- elementary step CH3C(CH2)NH2* → CH3C(CH)NH2* + H* on the Al/Cu-terminated θ-CuAl2(101) surface: r2SCAN+rVV10//rev-vdW-DF2 (remark: not checked against measurements) energy change of the surface reaction, each species adsorbed on its own -0.18 eV
- clean cobalt (0001) surface, reaction TiCl3* → TiCl2* + Cl* (further dissociation; following TiCl4 → TiCl3* + Cl*; the grafted Ti is bonded to seven Co of the surface), A = 0.84 nm² per surface cell: RPBE//r2SCAN+rVV10 (remark: not checked against measurements) ΔE_rxn 0.43 eV, reaction energy to the product, at the best site found 0.31 eV
- β-Si3N4(0001) with Cl and NH coverages of 6.0 and 6.0 nm⁻², etch step (*N)2(*NH)SiCl + H2O(g) → (*N)2SiCl(OH)···*NH2 (H2O adding across the Si-N back bond (to *NH)), simulation cell of 1.50 nm²: HSE06-D3(BJ)//r2SCAN+rVV10 with a CCSD(T) cluster correction (remark: not checked against measurements; other bonds change too; the product isn't quite the equation's) reaction energy from separated reactants to product 0.18 eV
- otherwise H-terminated Ge(001)-(2×1), reaction I* + H* → HI(g) (recombinative desorption) at facing atoms of two dimer rows (Ge-I and Ge-H), A = 2.56 nm² per surface cell: RPBE//r2SCAN+rVV10 (remark: not checked against measurements) reaction energy with products at infinite separation 2.13 eV
- reaction Al(CH3)3Cl* + TiCl3* → Al(CH3)2Cl* + Ti(CH3)Cl3* on the Al-terminated Al3Ti(110) surface: rev-vdW-DF2 (remark: this method puts whole depositions too far uphill; an adsorbate has partly split) energy change of the surface reaction, each species adsorbed on its own -0.68 eV
- low-cristobalite SiO2(101) carrying 4.9 single (Q³) SiOH groups per 100 Å², reaction O-H* + O-Zr(NMe2)3* → (O)2Zr(NMe2)2* + HNMe2 (later ligand exchange; following O-H* + Zr(NMe2)4 → O-Zr(NMe2)3* + HNMe2; the grafted Zr is bonded to one O and one OH of the surface), in-plane supercell area of 1.63 nm²: rev-vdW-DF2//r2SCAN+rVV10 (remark: not checked against measurements; the starting surface has a lower form) reaction energy ΔE with the products at infinite separation -0.18 eV, ΔEr (to separated products, best site found) -0.31 eV, reaction energy to the adsorbed products, before desorption -1.05 eV, ΔE_des (gaseous product) 0.87 eV
- reaction AlH3Br* → AlH3* + Br* on Al-terminated D023-ZrAl3(110): RPBE//rev-vdW-DF2 (remark: this method puts whole depositions too far uphill) energy change of the surface reaction, each species adsorbed on its own -0.38 eV
- CH3CH2OH* → CH3CHOH* + H* on Ru(0001) precovered with 9.8 CO/nm², in-plane cell area 1.02 nm²: r2SCAN+rVV10//rev-vdW-DF2 (remark: not checked against measurements; includes a transfer of charge that depends on the cell, and is probably overstated) energy change of the surface reaction, each species adsorbed on its own 0.36 eV
- the reaction W((CH3)3CN)2(N(CH3)2)2* → W((CH3)3CN)(N(CH3)2)2* + (CH3)3CN* on Si-terminated tetragonal WSi2(112): rev-vdW-DF2 (remark: this method puts whole depositions too far uphill) energy change of the surface reaction, each species adsorbed on its own -1.20 eV
- Ni(CO)4* dissociation to Ni(CO)3* + CO* on NiAl(100)-Al: RPBE//rev-vdW-DF2 (remark: this method puts whole depositions too far uphill) energy change of the surface reaction, each species adsorbed on its own -1.06 eV
- reaction of Mo(acac)2* with H* to form Mo(acac)* and Hacac* on the Mo(111) surface, Hacac: acetylacetone (enol), acac: acetylacetonate: optB88-vdW//rev-vdW-DF2 (remark: this method puts whole depositions too far uphill) energy change of the surface reaction, each species adsorbed on its own 0.93 eV
- SiCl3OCH3* → SiCl2OCH3* + Cl* on Si-terminated ZrSi2(021) (c < a < b): optB88-vdW//rev-vdW-DF2 (remark: not checked against measurements; an adsorbed state has a lower form, perhaps behind a barrier) energy change of the surface reaction, each species adsorbed on its own -1.79 eV
- the reaction TiI4* + SiCl3* → TiI3* + SiCl3I* on Si/Ti-terminated Ti5Si3(0001): optB88-vdW//rev-vdW-DF2 (remark: this method puts whole depositions too far uphill; the program warned about an electronic state) energy change of the surface reaction, each species adsorbed on its own 0.27 eV
- reaction Ir(EtCp)(chd)* + H* → Ir(chd)* + EtCpH* on Ir(211), EtCpH: 1-ethylcyclopentadiene, chd: 1,3-cyclohexadiene: optB88-vdW//rev-vdW-DF2 (remark: this method puts whole depositions too far uphill; an adsorbate's ring lies on the surface, and has nearly left its metal) energy change of the surface reaction, each species adsorbed on its own -1.17 eV
- reaction Ni(tmeda)* → Ni* + tmeda* on Ni/Si-terminated NiSi(010) (axes b < a < c), tmeda: tetramethylethylenediamine: optB88-vdW//rev-vdW-DF2 (remark: this method puts whole depositions too far uphill) energy change of the surface reaction, each species adsorbed on its own 0.35 eV
- the reaction SiI2N(CH3)2* → N(CH3)2* + SiI2* on Si-terminated HfSi(210) (axes b < c < a): r2SCAN+rVV10//rev-vdW-DF2 (remark: not checked against measurements) energy change of the surface reaction, each species adsorbed on its own 0.25 eV
- amorphous Nb2O5, reaction Nb-O + HF → Nb-F + H-O of one molecule with one Nb-O bond, at one 2 Å bond picked as typical, with the attacked Nb bonded to 6 O, and the leaving O to 2 Nb at an angle of 163° to the bond: r2SCAN+rVV10 (remark: this method missed its lab check on reaction energies; a learned potential made the glass; other bonds change too; the search is unsure in glasses with a metal; the attacked bond doesn't fully break) ΔEr with respect to the isolated gas molecule and the empty glass host (exothermic if < 0) -0.88 eV
- bare bixbyite Y2O3(111), etch step Br2(g) → Br (on 1 O) + Br (on 3 Y) (Br2 breaking its Br-Br bond), 1.94 nm² cell: RPBE//r2SCAN+rVV10 (remark: not checked against measurements) reaction energy from separated reactants to product -1.09 eV
- reaction Ru(acac)2(CO)2* + H* → Ru(acac)(CO)2* + Hacac* on Al-terminated RuAl(100), Hacac: acetylacetone (enol), acac: acetylacetonate: optB88-vdW//rev-vdW-DF2 (remark: this method puts whole depositions too far uphill) energy change of the surface reaction, each species adsorbed on its own -1.32 eV
- SiClCH3(ads) → SiCH3(ads) + Cl(ads) on Si-terminated Mo5Si3(110): RPBE//rev-vdW-DF2 (remark: not checked against measurements) energy change of the surface reaction, each species adsorbed on its own -0.27 eV
- H transfer to the surface (SiH3CH3* → SiH2CH3* + H*) on the Si-terminated Mo3Si(110) slab with a preadsorbed Cl layer of 8.9 atoms nm⁻², in-plane cell area 1.35 nm²: rev-vdW-DF2 (remark: not checked against measurements; the layer rearranges into a higher form than its reference, and a lower one may exist) energy change of the surface reaction, each species adsorbed on its own 0.47 eV
- Al(CH3)Cl* → AlCl* + CH3* on Al(CH3)-precovered (5.9 nm⁻²) Al/Rh-terminated RhAl(110), in-plane cell area 1.01 nm²: r2SCAN+rVV10//rev-vdW-DF2 (remark: this method puts whole depositions too far uphill; the layer rearranges into a higher form than its reference, and a lower one may exist) energy change of the surface reaction, each species adsorbed on its own 1.23 eV
- otherwise H-terminated Si(001)-(2×1), reaction Ga(CH3)2* + H* → GaCH3* + CH4(g) (elimination from an adsorbed fragment; the group's CH3 leaves with the other site's H) at the two atoms of one dimer (Ge-Ga(CH3)2 and Ge-H), in-plane supercell area of 2.36 nm²: rev-vdW-DF2//r2SCAN+rVV10 (remark: not checked against measurements) reaction energy ΔE with the products at infinite separation 0.51 eV, reaction energy to the adsorbed products, before desorption 0.37 eV, ΔE_des (gaseous product) 0.14 eV
- reaction SiH3CH3* → SiH2CH3* + H* on Si-terminated tetragonal MoSi2(112) precovered with 1.8 C6H6 per nm², in-plane cell area 1.65 nm²: r2SCAN+rVV10//rev-vdW-DF2 (remark: not checked against measurements; an adsorbed state may be short-lived) energy change of the surface reaction, each species adsorbed on its own -0.71 eV